Computed values

| Formula | Symmetry | Case | Method | G_H [GPa] | VRH Young's modulus [GPa] | C11 [GPa] | C12 [GPa] | C13 [GPa] | C33 [GPa] |
|---|---|---|---|---|---|---|---|---|---|
| NbTaInC | P-3m1 | with the lattice vectors of NbVInC | SevenNet-l3i5 (machine-learned potential) | 74.04 | 199.6 | 294.3 | 155.0 | 186.7 | 331.7 |